Calculated properties

| compound | space group | case | functional | remark | result | expt. |
|---|---|---|---|---|---|---|
| trigonal cadmium zinc oxide CdZn3O4 | P3m1 | Zn_i (q = 0) defect, 32-atom cell, μ_i = μ_i(pure element) | PBE+D4 | doubtful: it includes the strain energy of another functional's geometry | defect formation enthalpy ΔH_f 1.79 eV | - |
| zinc-blende cadmium selenide(110) surface | F-43m | 8.6-Å-thick slab | LDA | - | ionization potential (IP) 5.99 eV | CdSe (wurtzite, P63mc): ionisation energy = 6.62 eV ((110) face, photothreshold) |
| cubic magnesium indium sulfide | Fd-3m | - | rSCAN | doubtful: it includes the strain energy of another functional's geometry | formation enthalpy -1.06 eV per atom | - |
| orthorhombic cobalt nickel phosphide CoNiP2 | Pmma | - | LAK | - | electronic density of states near the Fermi level (within about 0.4 eV) 0.498 states/eV per atom | - |
| MnP-type platinum monogermanide(100) surface | - | 5.8-Å-thick slab | PBE | - | electronic density of states near the Fermi level (within about 0.2 eV) 0.585 states/eV per atom | - |
| monoclinic Ga4Al2P3Sb2As | Cm | - | PBE | - | average electron effective mass 0.07 m_0 | - |
| cubic Ga4PN3 | P-43m | Si_N defect, site fraction 1/12 | PBEsol | doubtful: it includes the strain energy of another functional's geometry | substitutional energy 2.38 eV | - |
| trigonal WMo3Se4Te4 | P3m1 | Bi_Te defect (site 2 of 4), site fraction 1/12 | LDA | doubtful | M_tot per cell 0.001 μB; largest local magnetic moment (spin contribution) 0.000 μB | - |